Computed values

r2SCAN ΔSCF run on CuAu-I ordered InGaAs2 (space group P-4m2), Tc on Ga's site, In and Ga in alternate (001) planes (the real alloy is mostly random), charge 0, atom: As with 1 Tc at 2.40 Å, 1 Ga at 2.50 Å and 2 In at 2.65 Å, 2.4 Å from the defect (remark: such values missed their lab check; one k-point can split like atoms by about 0.3 eV) finished: As 3d core-electron binding energy shift (ΔCEBE) relative to the pristine lattice = -0.10 eV, As 3d initial-state CLS vs. defect-free bulk = -0.03 eV, ΔEB(As 3d) due to final-state effects (vs. the pristine host) = -0.07 eV
r2SCAN ΔSCF run on GaAs, Ga-on-As antisite complexed with an O substitutional on As (Ga(As)–O(As)), charge +1, atom: As with 4 Ga at 2.48 to 2.58 Å, 3.6 Å from the defect (remark: such values missed their lab check; the ground state's spin is unsure; one k-point can split like atoms by about 0.3 eV) finished: As 3d core-electron binding energy shift (ΔCEBE) relative to the pristine lattice = 0.29 eV, As 3d initial-state CLS vs. defect-free bulk = 0.50 eV, ΔEB(As 3d) due to final-state effects (vs. the pristine host) = -0.21 eV